First-principles data

crystal & case & theory & remark & result \\
\hline
the reaction CCN* → C2* + N* on Al/Co-terminated CoAl(110) & - & harmonic transition-state theory on rev-vdW-DF2 & this method missed its lab check on barriers; the program warned about an electronic state & log10(k_rev/s⁻¹) at 300 °C, per site at unit coverages -2.3 \\
the reaction HF* → F* + H* on Ru(0001) precovered with 9.8 F per nm² & 1.02 nm² cell & harmonic transition-state theory on rev-vdW-DF2 & this method missed its lab check on clean surfaces' barriers; the barrier may be too high, as the path starts above the reactants' lowest state; the layer rearranges into a higher form than its reference, and a lower one may exist & log10(k_rev/s⁻¹) at 300 °C, per site at unit coverages 3.3; log10 of the unblocked reaction probability per gas-surface encounter at 300 °C (no blocking by the layer) -9.5 \\
SiCl3F* → SiCl3* + F* on the Si-terminated CoSi2(111) surface & - & harmonic transition-state theory on RPBE//rev-vdW-DF2 & - & log10(k_rev/s⁻¹) at 300 °C, per site at unit coverages -2.0; log₁₀ of the surface reaction probability per collision from the gas phase at 300 °C -19.2 \\
the reaction SiI3CH3* → SiI2CH3* + I* on Cu(111) & - & harmonic transition-state theory on RPBE//rev-vdW-DF2 & - & log10(k_rev/s⁻¹) at 300 °C, per site at unit coverages 8.0; log₁₀ of the surface reaction probability per collision from the gas phase at 300 °C -11.1 \\
reaction AlH(acac)* → Al(acac)* + H* on Al/Ir-terminated IrAl(110) & acac: acetylacetonate & harmonic transition-state theory on RPBE//rev-vdW-DF2 & - & log10(k_rev/s⁻¹) at 300 °C, per site at unit coverages 11.0 \\
the reaction Al(CH3)2* + WF6* → Al(CH3)2F* + WF5* on W(110) & - & harmonic transition-state theory on RPBE//rev-vdW-DF2 & a bond is so stretched that an adsorbate may be little more than its pieces; only an estimate, as no saddle converged & log10(k_rev/s⁻¹) at 300 °C, per site at unit coverages -7.6 \\
decomposition of surface-bound SiClN(CH3)2 to surface-bound N(CH3)2 and SiCl on silicon-terminated C54-TiSi2(111) & - & harmonic transition-state theory on rev-vdW-DF2 & this method missed its lab check on barriers; a lower minimum than the products' lies just after the saddle & log10(k_rev/s⁻¹) at 300 °C, per site at unit coverages 9.3 \\
the reaction Al(N(CH3)2)(hfac)* → Al(N(CH3)2)* + hfac* on Al-terminated θ-CuAl2(001) & hfac: hexafluoroacetylacetonate & harmonic transition-state theory on RPBE//rev-vdW-DF2 & the surface itself rearranges; the barrier may be too low, as DFT didn't follow the whole path; the barrier may be far too high, as the path may not begin at the reactant's lowest pose & log10(k_rev/s⁻¹) at 300 °C, per site at unit coverages 5.4 \\
cleavage of iodine from surface-bound SiBr3I, with SiBr3 and I both staying adsorbed, on tetragonal MoSi2(112) terminated by silicon & - & harmonic transition-state theory on RPBE//rev-vdW-DF2 & - & log10(k_rev/s⁻¹) at 300 °C, per site at unit coverages -4.6; log₁₀ of the surface reaction probability per collision from the gas phase at 300 °C -10.4 \\
Al(CH3)3* + RhCl3* → Al(CH3)3Cl* + RhCl2* on RhAl(110) (Al/Rh termination) & - & harmonic transition-state theory on optB88-vdW//rev-vdW-DF2 & the same calculation in rev-vdW-DF2 missed its lab check on barriers; a pose with a barely broken bond is lower; close to its periodic image, so may depend on the cell's size; further bonds break past the saddle & log10(k_rev/s⁻¹) at 300 °C, per site at unit coverages 6.6 \\
reaction Ir(MeCp)(chd)* → Ir(cyclo[C(CH2)CHCHCHCH])(chd)* + H* on Ir(211) & chd: 1,3-cyclohexadiene & harmonic transition-state theory on optB88-vdW//rev-vdW-DF2 & the same calculation in rev-vdW-DF2 missed its lab check on barriers; a pose with a barely broken bond is lower & log10(k_rev/s⁻¹) at 300 °C, per site at unit coverages -8.3 \\
the reaction TiCpCl2* + AlH(CH3)2Cl* → TiHCpCl2* + Al(CH3)2Cl* on Al-terminated Al3Ti(110) & - & harmonic transition-state theory on rev-vdW-DF2 & this method missed its lab check on barriers; an adsorbate has partly split; a much lower path may exist & log10(k_rev/s⁻¹) at 300 °C, per site at unit coverages 2.5 \\